DFT results

[PBE] ZrCo₃B₂ (space group #191): shear modulus = 135.4 GPa, Young's modulus = 343 GPa
[r2SCAN+rVV10] wurtzite CdS (space group P63mc): shear modulus = 16 GPa, Young's modulus = 44 GPa [experiment: shear modulus 15 GPa, Young's modulus 41 GPa (polycrystal, 298 K)]
[r²SCAN] TiPtAl (space group #194): shear modulus = 57.7 GPa, Young's modulus = 155 GPa
[PBE] Ti₂VH₆ (space group #139): shear modulus = 40 GPa, Young's modulus = 110 GPa